Simulation summary

Compound & Space group & System & Theory & Remark & Result \\
\hline
α-quartz SiO$_{2}$ & - & nearest-neighbor $\mathrm{P_{Si}}$–$\mathrm{Zr_{Si}}$ pair, charge 0, spin 1/2, about C1 symmetry, nucleus: O with 1 P at 1.60 Å and 1 Si at 1.63 Å, 1.6 Å from the atom with the most spin & HSE06 & this charge is never the stable one & isotropic ¹⁷O hyperfine coupling a -40.2 MHz; axial ¹⁷O hyperfine coupling b (A∥ = a + 2b) -5.54 MHz; quadrupole coupling eQVzz/h of ¹⁷O -7.28 MHz; field-gradient asymmetry η 0.14; net spin on the atom (in its Voronoi cell) 0.035 electrons; net s spin on the atom (in its PAW sphere) 0.004 electrons \\
amorphous Ga-Zn oxide (Ga:Zn = 1:1) & - & Zn atom (bonded to 4 O at 1.92 to 2.01 Å), defect-free, quenched sample 6 & LAK on r²SCAN geometries & such values missed their lab check; a learned potential made the glass & quadrupole coupling C_Q of ⁶⁷Zn -14.3 MHz \\
pristine Pt(111) & - & Mo atom (in F5Mo; bonded to 5 F, and to Pt of the surface) of the adsorbed product of the step MoF6 → MoF5* + F*, adsorbate coverage of 0.94 per nm² & RPBE ΔSCF on r²SCAN+rVV10 geometries & not checked against measurements; the program warned about the relaxation's electronic state; the product may have lower forms; less sure for a transition metal in a compound & core-level Mo 3d5/2 binding-energy shift (relative to Mo bonded to 6 F in gaseous MoF6, after adding the adsorbate-free surface's work function) -6.37 eV \\
shorted capacitor of polar (Pca21) ZrO2 (001) on Ti-ended TiN(111) and under Mo(110) & - & 8 cation planes thick, rock-salt TiN and bcc Mo strained to fit the film, abrupt single-domain model, polarization counted from cubic fluorite & r²SCAN+rVV10 & not checked against measurements & lower principal strain of the bottom electrode to fit the film (positive if tensile) 1.7 %; higher principal strain of the bottom electrode to fit the film (positive if tensile) 1.9 %; lower principal strain of the top electrode to fit the film (positive if tensile) 1.2 %; higher principal strain of the top electrode to fit the film (positive if tensile) 3.0 % \\
near-interface oxygen interstitial in a-Al$_{2}$O$_{3}$/bixbyite-In$_{2}$O$_{3}$(001) & - & 2.7 Å into the amorphous Al2O3 from interface 2, bonded to 1 Al + 1 In + 1 O at charge +2, bonded to 2 Al + 2 In at charge -2, Fermi level at the VBM of bixbyite In2O3, against O2 molecules & HISS & one site in one model; its depth differs with its charge; not checked against measurements & formation energy (charge +1) -0.79 eV \\
diamond (110) (H-terminated apart from the reacting site) & - & reaction B(CH3)3(g) → B(CH3)2* + CH3* (dissociative adsorption) at two bonded surface atoms (bare C and bare C), cell cross-section 1.07 nm² parallel to the surface & r²SCAN+rVV10 & - & Bader charge of the reacting B atom at the transition state 1.87 e \\
Hf at the metal/ceramic-type coincidence boundary joining Cu(111) to the Si-terminated (111) face of 3C-SiC & - & 0.72 nm² of interface per solute atom, surface cell ratio 13:9, relative rotation 13.9°, residual SiC strain -1.4% / -1.4% & PBEsol & the same calculation in r2SCAN missed its lab check; an idealized interface, with no sites tried inside the SiC; the conductor would break within itself first & Rice-Wang change in the work of separation per solute atom (negative if embrittling) (solute on the Cu fracture surface) 0.64 eV \\
amorphous In-Zn mixed oxide with a molar In-to-Zn ratio of 2:1 & - & O atom (bonded to 3 In and 1 Zn; 2.61 Å from the defect) at an O vacancy (charge +2; the missing O was bonded to 4 In; nearest metals In at 2.4 Å, In at 2.4 Å, In at 2.7 Å, In at 2.9 Å and Zn at 3.6 Å) & LAK on r²SCAN geometries & such values missed their lab check; a learned potential made the glass & quadrupole coupling C_Q of ¹⁷O 4.07 MHz \\
Mg-Hf co-doped wurtzite Al$_{0.75}$Sc$_{0.25}$N with 2.08% Mg and 2.08% Hf on the cation sites & - & fully relaxed, single Al$_{34}$Sc$_{12}$HfMgN$_{48}$ SQS & r²SCAN+rVV10 & - & mean Bader charge of Al 2.50 e \\
Si & Fd$\bar{3}$m & substitutional Re on the Si site at a perfect 60° dislocation, Burgers vector 1/2⟨110⟩, line along ⟨110⟩, glide plane (111), core structure: glide set, with a 5/7 ring and its core atoms paired along the line, one defect per 15.4 Å of line & HSE06 on r²SCAN geometries & the same calculation in r2SCAN missed its lab check & binding energy to the dislocation (positive if they attract, charge -1) 1.17 eV; binding energy to the dislocation (positive if they attract, charge 0) 1.16 eV \\
(2×1) Ge(100) with one hydrogen atom chemisorbed on each atom of the surface dimers & - & etch step (*Ge)2GeF2 + HF(g) + NH3(g) → (*Ge)GeF3 + *GeH + NH3(g) (HF breaking the Ge-Ge back bond, with NH3 as the proton's relay; once the site has reacted with 1 HF), computational cell spanning 1.28 nm² in the surface plane & rev-vdW-DF2//r²SCAN+rVV10 & r2SCAN+rVV10 missed its lab check on barriers & activation barrier (from the adsorbed state) 1.45 eV; transition-state energy (relative to the separated reactants) 0.30 eV; reverse barrier (from the adsorbed products) 0.60 eV \\
pristine Cu(110) & - & ordered monolayer of the carboxylic acid C19H38O2 (R-COOH → RCOO* + ½ H2, R = octadecyl), 5.58 molecules/nm², 1 per cell & BEEF-vdW on rev-vdW-DF2 geometries & not checked against measurements; a thicker slab binds a little more weakly & reaction energy per molecule (from the uncoated surface and the gas, negative if favourable) -1.81 eV \\
Ti2N & P42/mnm & Br trapped at a vacancy of Ti, Br next to 4 N and 5 Ti, including the vacancy's formation, Br taken from Br2 gas, removed Ti referred to the pure element & r²SCAN+rVV10 on rescaled r²SCAN geometries & not checked against measurements & solution energy (without zero-point energy) 4.07 eV; solution energy (with zero-point energy from r2SCAN) 4.09 eV \\
reaction Ru(C2H5)Cp(CO)2* → RuCp(CO)2* + C2H5* on Ru(10-15) precovered with 8.9 NH per nm² & - & 1.69 nm² of surface per periodic cell & r²SCAN+rVV10//rev-vdW-DF2 & the same calculation in rev-vdW-DF2 missed its lab check on clean surfaces' barriers & activation barrier from the adsorbed reactant 1.67 eV; energy of the transition state relative to the gas-phase reactant -0.38 eV \\
added fluorine atom in amorphous Ti$_{42}$C$_{17}$N$_{41}$ & - & averaged over structural models & r2SCAN & not checked against measurements; a site's energy may be too low, if the glass itself settled; a cell of the glass isn't fully settled; a most stable site has a host atom moved to another place, and a lower one may have been missed; the glass itself settled at a site, which makes this unsure; a learned potential made the glass & zero-point correction to the solution energy at the most stable site (from F2 gas) 0.03 eV \\
SiH$_{3}$N(CH$_{3}$)$_{2}$ surface species on the silicon termination of C54-TiSi$_{2}$(111) with N(CH$_{3}$)$_{2}$ preadsorbed at an areal density of 3.7 nm⁻² & - & 1.36 nm² of surface per periodic cell & rev-vdW-DF2 & this method missed its lab check on clean surfaces; an adsorbed state may be short-lived; it may split as it lands; it binds differently on the clean surface & change in adsorption energy from the clean surface (positive if weaker) 0.63 eV \\
amorphous In-Zn oxide (In:Zn = 1:2) & - & O atom (neighbours Zn at 2.07 Å (which has 3 O), Zn at 2.07 Å (4 O), Zn at 2.11 Å (5 O), Zn at 2.13 Å (5 O), Zn at 2.32 Å (5 O); 2.67 Å from the defect) at an O vacancy (charge 0; the missing O was bonded to 4 Zn; nearest metals Zn at 1.4 Å, Zn at 1.6 Å, Zn at 1.7 Å, Zn at 2.3 Å and Zn at 3.1 Å) & LAK ΔSCF on r²SCAN geometries & not checked against measurements; a learned potential made the glass & core-level O 1s binding-energy shift (relative to its element's mean in the defect-free film) -0.21 eV \\
the aqueous oxidation of the Ge-Si bond of Ge(OH)3-SiH3 (a cluster model of SiGe) by H2SO5 & - & 3 further explicit waters, etchant at 1 mol/L, its parts already together, multistep oxidation & r²SCAN-D4/SMD//B3LYP-D4 & this method missed its lab check; ωB97M-V's barriers for Ge and SiGe are far above those from measured etch rates & Gibbs energy barrier at 25 °C (largest rise from the reactants or any minimum reached first) 59.6 kJ/mol; log10 of the Eyring rate per bond in s⁻¹ (25 °C, 1 mol/L of preassociated etchant) 2.3 \\
the gas-phase ligand exchange SiH(CH3)2(N(CH3)2) + AlH3 → SiH2(CH3)(N(CH3)2) + AlH2(CH3) & - & - & ωB97M-V//ωB97X-D3(BJ) & - & Eckart tunneling factor at the highest transition state (100 °C) 1; Eckart tunneling factor at the highest transition state (200 °C) 1; Eckart tunneling factor at the highest transition state (300 °C) 1; Eckart tunneling factor at the highest transition state (400 °C) 1 \\
HCO(ads) on Ir(211) (1.6 CH3C5H4/nm² preadsorbed) & - & 1.82 nm² of surface per periodic cell & RPBE//rev-vdW-DF2 & the same calculation in rev-vdW-DF2 missed its lab check on clean surfaces; the clean surface's cell may differ in width & change in adsorption energy from the clean surface (positive if weaker) 0.04 eV \\
AlH(CH$_{3}$)* → Al(CH$_{3}$)* + H* on the Al-terminated D0₂₃ ZrAl$_{3}$(110) surface & - & - & rev-vdW-DF2 & this method puts whole depositions too far uphill & reaction energy (each species adsorbed separately) 0.05 eV \\
the gas-phase ligand exchange TaHF4 + SiH4 → TaH2F3 + SiH3F & - & - & ωB97X-D3(BJ) & - & Ta-F distance (reacting bond in the first reactant) 1.85 Å; Ta-F Mayer bond order (reacting bond in the first reactant) 1.06; Hirshfeld charge on the Ta in the first reactant 0.94 e; Si-H distance (reacting bond in the second reactant) 1.48 Å; Si-H Mayer bond order (reacting bond in the second reactant) 0.96; Hirshfeld charge on the Si in the second reactant 0.29 e \\
4H-SiC(0001), with one OH on each top Si atom & - & ordered monolayer of the aminosilane C16H34F3NSi (O-H* + R-SiMe2(NMe2) → O-SiMe2R* + HNMe2, R = 12,12,12-trifluorododecyl), 2.44 molecules per nm², 1 per cell & rev-vdW-DF2 & this kind of calculation missed its lab check; on the hexagonally stacked one of this polytype's two terraces; such changes were mostly too negative; the uncoated slab has two close forms, which differ in work function & change in work function on coating (the step in the vacuum level, with no band bending) 0.48 eV \\
reaction Al(Me-amd)I2* → Al(Me-amd)I* + I* on Al/Cu-terminated θ-CuAl2(101) & - & Me-amd: N,N'-dimethylacetamidinate & RPBE//rev-vdW-DF2 & this method puts whole depositions too far uphill & reaction energy (each species adsorbed separately) -0.27 eV \\